Calculated properties

With HSE, we obtain for Si occupying one C site near the interface between (1-100)-oriented 4H-SiC and its SiO2 overlayer (0.2 Å deep in the a-SiO2 layer measured from interface 2, bonded to 1 O and 3 Si) (remark: one site in one model; shallow levels aren't counted; its depth differs with its charge) a favoured charge state with the Fermi energy at the 4H-SiC VBM of 2 e and a stable charge state for EF at the 4H-SiC conduction band minimum of 0.00 e.